According to r²SCAN+U, monoclinic Cm2MoO6 (C2/c) has a heat of formation of -3.0 eV/atom.
At the r²SCAN+rVV10 level, triclinic AsTeSe2 (P1) shows a volume per atom of 33 A^3/atom.
At the HSE06 hybrid DFT level, monoclinic CaGe2O5 (C2/c) shows a computed direct band gap of 4.35 eV.
At the r2SCAN meta-GGA level, tetragonal Ba6Au2Sc2HfO10 (I4/mmm) shows a computed E_gap of 0.5 eV.